First-principles data

compound & symmetry & theory & remark & E$_{form}$ [eV per atom] \\
\hline
AgInAl$_{2}$Te$_{4}$ & I$\bar{4}$, #82 & DFT-r2SCAN & doubtful: it relaxed to a cell whose proportions differ from the given one's by over 8% & -0.34 \\
CsRbOsO$_{4}$ & I$\bar{4}$, #82 & DFT (LDA) & doubtful: it includes the strain energy of another functional's geometry & -1.57 \\
HfPtSe$_{4}$ & P1, #1 & DFT (LDA) & doubtful: it includes the strain energy of another functional's geometry & -0.78 \\
Fe$_{5}$Zn & Cmmm, #65 & DFT-HSE06 & doubtful & 0.00 \\
LaSn & Pm-3m & r2SCAN+rVV10 & - & -0.75 \\
BeSiSb$_{2}$ & Amm2, #38 & PBEsol+D3 & doubtful: it includes the strain energy of another functional's geometry & 0.16 \\
Y2BiO2 & I4/mmm & vdW-DF & - & -2.86 \\
YCo$_{2}$P$_{2}$ & P4/nmm, #129 & DFT-r2SCAN & - & -1.02 \\
Ca$_{2}$MgPt$_{4}$Ge$_{3}$ & P$\bar{4}$m2, #115 & DFT-r2SCAN & - & -0.88 \\
W2TiMoS8 & P3m1 & vdW-DF-cx & doubtful: it includes the strain energy of another functional's geometry & -1.16 \\
Ba$_{2}$BiNbO$_{6}$ & I4/m, #87 & DFT-PBEsol & - & -2.60 \\
Au$_{8}$AgPb$_{2}$ & C2/m, #12 & PET-OMAD-S (machine-learned potential) & - & 0.01 \\
ordered Pd$_{5}$Se$_{0.5}$S$_{3.5}$ & P1, #1 & SevenNet-0 (machine-learned potential) & - & -0.31 \\
Sr2HFBr2 & P-4m2 & DFT-HSE06 & - & -2.40 \\
CrSbS2 & C2/m & DFT-HSE06 & - & -0.67 \\
ordered PbSe$_{0.4}$Te$_{0.6}$ & Immm, #71 & DFT-PBEsol & - & -0.43 \\